α-cristobalite SiO2(101) with 4.9 single silanols per nm², band of the symmetric Si-O stretch of O bonded to two Si (mixed with the skeletal bend at Si bonded to C and three O; motion of the slab's own bonds; one mode per cell) at the reacting site after the step O-H* + Si(nPr)(OMe)3 → O-Si(nPr)(OMe)2* + MeOH, 1.6 nm² cell / PBEsol (remark: such values missed their lab check in r2SCAN+rVV10; the product may have lower forms; less sure, as it couples to atoms that were held) / vibrational frequency in the harmonic approximation: 737 cm^-1
otherwise H-covered Si(110), band of the Si-H stretch of SiH bonded to three Si (one mode per cell) at the reacting site before the step SbH3(g) → SbH2* + H* (at two bonded surface atoms (bare Si and bare Si)), 1.3 nm² cell / rev-vdW-DF2 / vibrational frequency in the harmonic approximation: 2082 cm^-1
hydroxylated α-Al2O3(0001) surface with 15.3 bridging OH groups per nm², band of the O-H stretch of hydrogen-bonded OH bonded to two Al and Hf (2 modes per cell) at the reacting site after the step O-H* + Hf(MeCp)2Me(OMe) → O-Hf(MeCp)2(OMe)* + CH4, supercell cross-section 1.4 nm² / rev-vdW-DF2 (remark: such values missed their lab check in r2SCAN+rVV10; the product may have lower forms) / intensity-weighted centroid of the harmonic frequencies: 3277 cm^-1
hydroxylated monoclinic HfO2(-111), with 2.3 terminal OH and 2.3 bridging OH per nm², band of the bend of OH bonded to Hf (one mode per cell) at the reacting site before the step O-H* + SiMe2(NMe2)2 → O-SiMe2(NMe2)* + HNMe2, 1.3 nm² cell / r²SCAN+rVV10 (remark: such values missed their lab check in r2SCAN+rVV10) / vibrational frequency in the harmonic approximation: 689 cm^-1
beta-Si3N4 (P63/m), Al on Si's site next to Si on N's site, charge +2, C1 symmetry, local vibrational mode: the highest of 3, mostly of atoms other than the defect's Al, in a phonon gap / r2SCAN (remark: its lab check passed, but had no case like this) / vibrational frequency in the harmonic approximation: 816 cm^-1 / harmonic vibrational frequency with one ¹⁴N atom 2.06 Å from the defect's Al replaced by ¹⁵N: 804 cm^-1